Crystal; Case; Theory; Remark; Result
wurtzite ZnO, clean (10-10) surface; ordered monolayer of the phosphonic acid C6H7O3P (R-PO(OH)2 → RPO3H* + H*, R = phenyl, H* on a surface anion); BEEF-vdW on rev-vdW-DF2 geometries; "not checked against measurements; a small difference, which magnifies errors; at one density or more, protons moved, so the layer isn't quite the equation's product"; "reaction energy per additional molecule as coverage goes from 2.39 to 2.98 nm⁻² (negative if favourable) -3.0 eV; reaction energy per additional molecule as coverage goes from 2.98 to 3.98 nm⁻² (negative if favourable) -1.5 eV"
bare RuAl(110); ordered monolayer of the amine C12H27N (R-NH2 → RNH2*, R = dodecyl); optB88-vdW on rev-vdW-DF2 geometries; "not checked against measurements; r2SCAN+rVV10's magnetism here may be an artefact; a small difference, which magnifies errors"; "reaction energy per additional molecule as coverage goes from 3.19 to 3.99 nm⁻² (negative if favourable) -2.2 eV; reaction energy per additional molecule as coverage goes from 3.99 to 5.32 nm⁻² (negative if favourable) -1.9 eV"
bare θ-TaN(0001), ending in Ta; ordered monolayer of the amine C10H6F17N (R-NH2 → RNH2*, R = 1H,1H,2H,2H-perfluorodecyl); r2SCAN+rVV10 on rev-vdW-DF2 geometries; "not checked against measurements; the uncoated surface has a lower, rebuilt form; a small difference, which magnifies errors"; "reaction energy per additional molecule as coverage goes from 2.69 to 3.36 nm⁻² (negative if favourable) -2.2 eV; reaction energy per additional molecule as coverage goes from 3.36 to 3.84 nm⁻² (negative if favourable) -1.8 eV"
pristine (111) facet of Rh; ordered monolayer of the phosphonic acid C10H6F17O3P (R-PO(OH)2 → RPO3H* + ½ H2, R = 1H,1H,2H,2H-perfluorodecyl); BEEF-vdW on rev-vdW-DF2 geometries; "not checked against measurements; a small difference, which magnifies errors"; "reaction energy per additional molecule as coverage goes from 2.30 to 2.68 nm⁻² (negative if favourable) -3.2 eV; reaction energy per additional molecule as coverage goes from 2.68 to 3.22 nm⁻² (negative if favourable) -1.8 eV"
pristine (111) facet of Au; ordered monolayer of the amine C8H19N (R-NH2 → RNH2*, R = octyl); optB88-vdW on rev-vdW-DF2 geometries; "not checked against measurements; without the herringbone reconstruction; a small difference, which magnifies errors; at one density or more, not every molecule is bonded to the surface"; "reaction energy per additional molecule as coverage goes from 3.92 to 4.58 nm⁻² (negative if favourable) -0.8 eV; reaction energy per additional molecule as coverage goes from 4.58 to 5.49 nm⁻² (negative if favourable) -2.1 eV"
pristine (0001) facet of Co; ordered monolayer of the carboxylic acid C12H25NO2 (R-COOH → RCOO* + ½ H2, R = 11-aminoundecyl); BEEF-vdW on rev-vdW-DF2 geometries; "not checked against measurements; a small difference, which magnifies errors"; "reaction energy per additional molecule as coverage goes from 3.81 to 4.76 nm⁻² (negative if favourable) -1.3 eV; reaction energy per additional molecule as coverage goes from 4.76 to 5.44 nm⁻² (negative if favourable) -0.1 eV"
adsorbate-free rutile-type TiO2(110); ordered monolayer of the sulfonic acid C4H10O3S (R-SO3H → RSO3* + H*, R = butyl, H* on a surface anion); BEEF-vdW on rev-vdW-DF2 geometries; "not checked against measurements; sensitive to the slab's thickness; a small difference, which magnifies errors"; reaction energy per additional molecule as coverage goes from 2.61 to 3.49 nm⁻² (negative if favourable) -1.1 eV
pristine (111) facet of Al; ordered monolayer of the thiol C12H23F3S (R-SH → RS* + ½ H2, R = 12,12,12-trifluorododecyl); BEEF-vdW on rev-vdW-DF2 geometries; "not checked against measurements; a thicker slab binds a little more weakly; a small difference, which magnifies errors"; "reaction energy per additional molecule as coverage goes from 3.63 to 4.15 nm⁻² (negative if favourable) -1.2 eV; reaction energy per additional molecule as coverage goes from 4.15 to 4.84 nm⁻² (negative if favourable) 0.0 eV"
pristine (100) facet of Cu; ordered monolayer of the phosphonic acid C11H26NO3P (R-PO(OH)2 → RPO3H* + ½ H2, R = 11-aminoundecyl); rev-vdW-DF2; "not checked against measurements; a small difference, which magnifies errors"; reaction energy per additional molecule as coverage goes from 3.94 to 4.51 nm⁻² (negative if favourable) -3.6 eV
bare tetragonal SrTiO3(001), TiO2-ended; ordered monolayer of the thiol C18H38S (R-SH → RS* + H*, R = octadecyl, H* on a surface anion); rev-vdW-DF2; "not checked against measurements; a small difference, which magnifies errors; at one density or more, protons moved, so the layer isn't quite the equation's product"; reaction energy per additional molecule as coverage goes from 3.30 to 4.95 nm⁻² (negative if favourable) -2.6 eV
pristine (111) facet of Pt; ordered monolayer of the alkyne C10H18 (R-C≡CH → RCC* + ½ H2, R = octyl); BEEF-vdW on rev-vdW-DF2 geometries; "not checked against measurements; a small difference, which magnifies errors"; "reaction energy per additional molecule as coverage goes from 3.75 to 4.28 nm⁻² (negative if favourable) -0.4 eV; reaction energy per additional molecule as coverage goes from 4.28 to 5.00 nm⁻² (negative if favourable) -0.4 eV"
clean (10-10) facet of AlN; ordered monolayer of the phosphonic acid C2H7O3P (R-PO(OH)2 → RPO3H* + H*, R = ethyl, H* on a surface anion); r2SCAN+rVV10 on rev-vdW-DF2 geometries; "not checked against measurements; a small difference, which magnifies errors; at one density or more, protons moved, so the layer isn't quite the equation's product; at one density or more, the molecules pull a cation off the surface, and may etch it"; reaction energy per additional molecule as coverage goes from 3.24 to 4.32 nm⁻² (negative if favourable) -3.3 eV
pristine (0001) facet of Ti; ordered monolayer of the amine C10H6F17N (R-NH2 → RNH2*, R = 1H,1H,2H,2H-perfluorodecyl); BEEF-vdW on rev-vdW-DF2 geometries; "not checked against measurements; r2SCAN+rVV10's magnetism here may be an artefact; a small difference, which magnifies errors; at one density or more, without spin, though the layer may be magnetic"; "reaction energy per additional molecule as coverage goes from 2.25 to 2.69 nm⁻² (negative if favourable) -1.8 eV; reaction energy per additional molecule as coverage goes from 2.69 to 3.37 nm⁻² (negative if favourable) -2.2 eV"
bare monoclinic ZrO2(-111); ordered monolayer of the carboxylic acid C12H24O2 (R-COOH → RCOO* + H*, R = undecyl, H* on a surface anion); rev-vdW-DF2; "not checked against measurements; a small difference, which magnifies errors"; reaction energy per additional molecule as coverage goes from 2.25 to 4.51 nm⁻² (negative if favourable) -2.4 eV
bare Ir(111); ordered monolayer of the carboxylic acid C13H26O2 (R-COOH → RCOO* + ½ H2, R = dodecyl); optB88-vdW on rev-vdW-DF2 geometries; "not checked against measurements; a thicker slab probably binds a little more strongly; a small difference, which magnifies errors"; "reaction energy per additional molecule as coverage goes from 3.93 to 4.49 nm⁻² (negative if favourable) -2.6 eV; reaction energy per additional molecule as coverage goes from 4.49 to 5.24 nm⁻² (negative if favourable) -1.3 eV"
adsorbate-free rutile-type SnO2(110); ordered monolayer of the carboxylic acid C13H23F3O2 (R-COOH → RCOO* + H*, R = 12,12,12-trifluorododecyl, H* on a surface anion); BEEF-vdW on rev-vdW-DF2 geometries; "not checked against measurements; sensitive to the slab's thickness; a small difference, which magnifies errors"; reaction energy per additional molecule as coverage goes from 2.33 to 3.11 nm⁻² (negative if favourable) -2.3 eV